Simulation summary

BaSrPtGa (R3m) was studied in r2SCAN+rVV10, where its width of hyperbolic range equals 0.00 eV and its mean interband ε2 from 800 to 2500 nm equals 26.